Zr3Te (Pm-3m) was studied in HSE06 hybrid DFT, where its electronic density of states near the Fermi level (within about 0.2 eV) equals 0.956 states/eV per atom.